First-principles data

- trigonal ordered Ga0.25Al0.75N in P3m1, trigonal: PBE hole mass (harmonic mean over directions) 0.688 m_e
- wurtzite ZnO, ε_biax = -1% in the (0001) plane: PBEsol hole mass (harmonic mean over directions) 0.409 m_e, shear modulus (Hill average) 38.59 GPa, Young's modulus (Hill average) 106.8 GPa, elastic constant C11 204.6 GPa, elastic constant C12 130.7 GPa; vs expt.: unstrained ZnO (P63mc): Young's modulus 127 GPa; unstrained ZnO (hexagonal, P63mc): shear modulus 45 GPa (polycrystal, 293 K), C11 207 GPa (single crystal, 293 K, ultrasonic); unstrained ZnO (wurtzite, P63mc): hole mass 0.59 m_e (single value), C12 117 GPa (298 K)
- antifluorite Rb2Te in Fm-3m: PBEsol (remark: doubtful) hole mass (harmonic mean over directions) 2.162 m_e
- tetragonal GeS2 in I-42d, tetragonal, fixed GeSe2 cell: PBE hole mass (harmonic mean over directions) 2.089 m_e
- cubic Au2S in Pn-3m, cubic, at 1 GPa: PBE+D4 hole mass (harmonic mean over directions) 0.415 m_e
- tetragonal ordered Sn0.5Si0.5O2 in I-4, tetragonal, uniaxial [001] strain of -2.4%: r2SCAN (remark: doubtful) hole mass (harmonic mean over directions) 4.428 m_e
- Rb4IF3 in Pm-3m: PBEsol hole mass (harmonic mean over directions) 1.037 m_e, shear modulus (Hill average) 8.84 GPa, Young's modulus (Hill average) 22.50 GPa, highest zone-centre vibration of the computed cell 179.6 cm⁻¹, Poisson's ratio (Hill average) 0.272, longitudinal speed of sound in a polycrystal 2.901 km/s
- trigonal HfSiC2 in P3m1, trigonal: GLLB-SC hole mass (harmonic mean over directions) 1.898 m_e